DFT results

Within HSE06, the LaPdRuY (110) surface (F-43m) (7.4 Å thick film) is found to have a theoretical band gap of 0.0 eV.